Computed values

TASK run on trigonal NaRhTe2 [P-3m1, #164] (remark: doubtful) finished: average electron effective mass = 0.28 m_0
DFT-HSE06 run on Ti5Co [Cmmm] finished: DOS within ~0.2 eV of E_F = 0.766 states/eV per atom
PET-OMat-S (machine-learned potential) run on Si7Ge [P-43m] finished: enthalpy of mixing ΔH_mix with respect to pure Fd-3m germanium and Fd-3m silicon = 7.974 meV atom⁻¹
DFT-r2SCAN run on rhombohedral trinickel carbide, (10-10) biaxial strain, ε_∥ = +2%, ε_⊥ = 0 finished: calculated band gap E_g = 0.00 eV